compound & symmetry & method & result \\
\hline
C30H24MnN4O8 & P-1, no. 2 & r²SCAN+rVV10 & m_e* at 5° from [011] 2.1 m₀; m_e* at 6° from [01−1] 21 m₀ \\
BaCo2Ge2 & I4/mmm & DFT-r2SCAN & average QTAIM charge of Ba 1.28 e; average QTAIM charge of Co -0.09 e; average QTAIM charge of Ge -0.55 e \\
MgBeSn2P4 & I-4, no. 82 & DFT-r2SCAN & mean Mg Bader volume 6.5 Å³; mean Be Bader volume 2.5 Å³; mean Sn Bader volume 22.1 Å³; mean P Bader volume 31.3 Å³ \\
Sr4Pd2Cu & Cm, no. 8 & DFT-r2SCAN & per-atom electron population of the occupied Pd(4d) states 9.7; occupied Pd 4d band center relative to the Fermi level -2.73 eV; per-atom electron population of the occupied Cu(3d) states 9.9; occupied Cu 3d band center relative to the Fermi level -2.74 eV \\
SrAl7 & Fm-3m, no. 225 & DFT-r2SCAN & orbital-resolved DOS at E_F for Sr 4d (eV⁻¹ per Sr atom) 0.32; orbital-resolved DOS at E_F for Al 3p (eV⁻¹ per Al atom) 0.21 \\
VMo4Al & C2/m & DFT-r2SCAN & density of states at the Fermi level 0.68 per eV per atom \\
TiAuIn & P63/mmc, no. 194 & DFT-r2SCAN & EFG V_zz (Ti) 1.16 ×10²¹ V/m²; EFG asymmetry (Ti) 0.00; unsigned quadrupole coupling constant (QCC) of Ti 6.93 MHz; frequency of the uppermost Ti NQR line 1.48 MHz; EFG V_zz (In) 4.83 ×10²¹ V/m²; EFG asymmetry (In) 0.00 \\
Hf2NiPdSn2 & Pm & DFT-r2SCAN & electron effective mass at 23° from the normal to the bc plane 0.42 m₀; electron effective mass m_e* along the b direction 0.77 m₀; m_e* at 2° from [10−1] 0.79 m₀ \\